Relaxed structures from a DFT study of these cases:
- TiBr4 adsorbed on a full inhibitor layer of (dimethylamino)trimethylsilane (bound by SiMe3(NMe2) → SiC5H14N* + ½ H2; 1.9 per nm²) on bare Ru(0001)
- the reaction [C5H14NSi]* + TiBr4 → Br* + [C5H14NSi]TiBr3* at a full inhibitor layer of (dimethylamino)trimethylsilane (bound by SiMe3(NMe2) → SiC5H14N* + ½ H2; 1.9 per nm²) on bare Ru(0001)
- the reaction TiBr4 → TiBr4* (between the inhibitors) at a full inhibitor layer of (dimethylamino)trimethylsilane (bound by SiMe3(NMe2) → SiC5H14N* + ½ H2; 1.9 per nm²) on bare Ru(0001)
- the reaction TiBr4 → TiBr3* + Br* at a full inhibitor layer of (dimethylamino)trimethylsilane (bound by SiMe3(NMe2) → SiC5H14N* + ½ H2; 1.9 per nm²) on bare Ru(0001)
- TiBr4 adsorbed on a full inhibitor layer of (dimethylamino)trimethylsilane (bound by SiMe3(NMe2) → SiC5H14N* + ½ H2; 1.9 per nm²), less one molecule per cell, on bare Ru(0001)
- the reaction TiBr4 → TiBr3* + Br* at a full inhibitor layer of (dimethylamino)trimethylsilane (bound by SiMe3(NMe2) → SiC5H14N* + ½ H2; 1.9 per nm²), less one molecule per cell, on bare Ru(0001)

They can include metastable forms and reference structures, such as a clean host or a free molecule. Learned potentials proposed many of the starting structures, and made any amorphous part.

A slab (Br4C15H42N3Ru100Si3Ti, net moment 0.7 μB), relaxed in r2SCAN+rVV10 with the first 50 atoms held:
168
Lattice="13.485 0 0 -6.7425 11.6784 0 0 0 27.5" pbc="T T F"
Ru 0 1.557 6
Ru 2.697 1.557 6
Ru 5.394 1.557 6
Ru 8.091 1.557 6
Ru 10.788 1.557 6
Ru -1.349 3.893 6
Ru 1.348 3.893 6
Ru 4.045 3.893 6
Ru 6.742 3.893 6
Ru 9.439 3.893 6
Ru -2.697 6.229 6
Ru 0 6.229 6
Ru 2.697 6.229 6
Ru 5.394 6.229 6
Ru 8.091 6.229 6
Ru -4.046 8.564 6
Ru -1.349 8.564 6
Ru 1.348 8.564 6
Ru 4.045 8.564 6
Ru 6.742 8.564 6
Ru -5.394 10.9 6
Ru -2.697 10.9 6
Ru 0 10.9 6
Ru 2.697 10.9 6
Ru 5.394 10.9 6
Ru 1.348 0.779 8.126
Ru 4.045 0.779 8.126
Ru 6.742 0.779 8.126
Ru 9.439 0.779 8.126
Ru 12.136 0.779 8.126
Ru 0 3.114 8.126
Ru 2.697 3.114 8.126
Ru 5.394 3.114 8.126
Ru 8.091 3.114 8.126
Ru 10.788 3.114 8.126
Ru -1.349 5.45 8.126
Ru 1.348 5.45 8.126
Ru 4.045 5.45 8.126
Ru 6.742 5.45 8.126
Ru 9.439 5.45 8.126
Ru -2.697 7.786 8.126
Ru 0 7.786 8.126
Ru 2.697 7.786 8.126
Ru 5.394 7.786 8.126
Ru 8.091 7.786 8.126
Ru -4.046 10.121 8.126
Ru -1.349 10.121 8.126
Ru 1.348 10.121 8.126
Ru 4.045 10.121 8.126
Ru 6.742 10.121 8.126
Ru 2.698 1.562 10.236
Ru 5.397 1.565 10.247
Ru -1.341 3.893 10.249
Ru 4.045 3.894 10.25
Ru 6.739 3.898 10.25
Ru -2.691 6.222 10.247
Ru -1.343 8.559 10.236
Ru 4.044 8.564 10.249
Ru 6.735 8.564 10.238
Ru 2.694 10.895 10.25
Ru 5.388 10.897 10.247
Ru 0.01 1.57 10.254
Ru 8.094 1.557 10.256
Ru 10.785 1.559 10.258
Ru 1.347 3.885 10.261
Ru 9.439 3.891 10.256
Ru 0.001 6.228 10.25
Ru 2.697 6.227 10.261
Ru 5.402 6.231 10.261
Ru 8.075 6.231 10.254
Ru -4.062 8.568 10.26
Ru 1.343 8.57 10.261
Ru -5.382 10.913 10.26
Ru -2.692 10.882 10.26
Ru 0.007 10.884 10.254
Ru 1.308 0.766 12.341
Ru 4.03 0.77 12.291
Ru 6.716 0.784 12.301
Ru 9.452 0.801 12.292
Ru 12.146 0.751 12.3
Ru 2.717 3.117 12.297
Ru 5.356 3.114 12.278
Ru 8.105 3.09 12.292
Ru 10.763 3.115 12.292
Ru 4.023 5.449 12.294
Ru -1.328 5.481 12.279
Ru 1.363 5.471 12.294
Ru 9.459 5.469 12.3
Ru -2.692 7.804 12.293
Ru -0.005 7.766 12.297
Ru 2.711 7.763 12.293
Ru 5.379 7.801 12.296
Ru 8.127 7.755 12.34
Ru -4.045 10.12 12.315
Ru 4.067 10.09 12.278
Ru 6.761 10.108 12.294
Ru -1.341 10.163 12.342
Ru -0.022 3.167 12.403
Ru 6.709 5.406 12.402
Ru 1.409 10.109 12.404
C 0.12 0.363 14.09
C 9.066 6.925 14.09
C -1.089 11.393 14.089
H 12.466 0.546 14.191
H 6.38 0.61 14.191
H 9.478 5.849 14.191
H 4.734 0.114 14.557
H -3.613 7.522 14.557
H 6.975 11.046 14.557
H 2.91 2.689 14.722
H 6.895 3.138 14.687
N -0.172 3.219 14.694
H -2.075 4.136 14.69
N 6.74 5.244 14.694
H -0.477 7.817 14.725
H 5.661 8.177 14.722
N 1.531 10.214 14.694
H 3.281 11.396 14.693
H 8.516 0.652 14.793
H 11.362 2.364 14.794
H 8.455 3.981 14.794
H 4.889 4.259 14.93
H 1.487 4.532 14.906
H -0.101 5.315 14.932
H 4.773 6.026 14.905
H 1.831 8.119 14.908
H 3.306 9.098 14.934
C -1.586 3.256 15.13
C 7.414 4 15.129
C 2.274 11.417 15.131
Si 0.661 1.708 15.289
C 0.46 4.433 15.261
C 5.372 5.185 15.26
Si 7.634 6.72 15.291
C 2.262 9.057 15.262
Si -0.194 10.254 15.289
C 2.456 2.131 15.552
C 6.367 8.06 15.555
C -0.731 8.49 15.555
H 3.033 1.214 15.681
H -1.814 8.452 15.683
H 6.87 9.019 15.691
Br -4.062 10.115 15.867
H -1.662 3.328 16.222
H 7.388 3.896 16.221
H 2.371 11.447 16.223
H 0.452 4.405 16.359
H 5.4 5.191 16.359
H 2.24 9.079 16.361
H 2.562 2.719 16.468
H 5.801 7.852 16.468
H -0.276 8.104 16.472
H 6.839 0.471 16.896
H 12.367 1.009 16.904
H 9.131 5.522 16.899
C -0.064 1.291 16.963
C 8.364 6.297 16.962
C -0.192 11.098 16.959
H 0.472 0.435 17.377
H 8.843 7.187 17.375
H -1.203 11.07 17.369
H 0.038 2.105 17.686
H 7.61 5.98 17.688
H 0.456 10.602 17.687
Ti -4.054 10.123 18.295
Br 7.241 9.488 18.949
Br 3.282 0.624 19.035
Br -2.39 8.598 19.041
